First-principles data

According to r2SCAN+D3(BJ), BaSi2 (P63mc) has a N(E) within ~0.2 eV of EF of 0.157 states/eV per atom.